Calculated properties

a-InGaZnO (In:Ga:Zn = 1:4:1), O atom (neighbours Ga at 1.81 Å (which has 4 O), Zn at 1.98 Å (4 O), In at 2.08 Å (5 O)), quenched structure 4, no defects, broadening of 1 eV, energy axis shifted so the ZnO peak matches experiment by r²SCAN with half a core hole (remark: such values missed their lab check; a learned potential made the glass) → onset energy of the oxygen K-edge NEXAFS spectrum at the 0.25 Mb level 531.86 eV, O K-edge XAS intensity-weighted average energy (IWAE, 528–548 eV) 539.12 eV, O K-edge XAS peak position (1st of 4 peaks) 534.1 eV, energy of the 2nd of 4 maxima in the oxygen K-edge X-ray absorption spectrum 536.2 eV, energy of the 3rd of 4 absorption maxima at the oxygen K edge 538.9 eV, O K-edge XANES peak energy (peak 4 of 4) 543.5 eV
amorphous InGaZnO4 with a low mass density of 4.75 g cm⁻³, O atom (of a hydroxyl; neighbours Ga at 1.87 Å (which has 4 O), In at 2.19 Å (6 O), In at 2.60 Å (5 O); H at 0.993 Å; 0.99 Å from the defect) at interstitial H (charge +1; as a hydroxyl; nearest metals Ga at 2.3 Å, Ga at 2.6 Å, In at 2.7 Å, Ga at 2.9 Å and Ga at 3.1 Å), 1 eV broadening applied, energy calibrant: measured ZnO peak by LAK with a full core hole on r²SCAN geometries (remark: such values missed their lab check; a learned potential made the glass; includes a lasting rearrangement of the glass) → onset energy of the oxygen K-edge NEXAFS spectrum at the 0.25 Mb level 533.76 eV, O K-edge XAS intensity-weighted average energy (IWAE, 528–548 eV) 539.73 eV, O K-edge XAS peak position (1st of 3 peaks) 536.9 eV, energy of the 2nd of 3 maxima in the oxygen K-edge X-ray absorption spectrum 540.1 eV, energy of the 3rd of 3 absorption maxima at the oxygen K edge 544.3 eV